We ran LDA on NiPdZn10 in Imm2 (remark: doubtful: it includes the strain energy of another functional's geometry) and found that its PdZn₅–NiZn₅ mixing energy (P6̄2m endmembers as reference) is 1.761 meV atom⁻¹.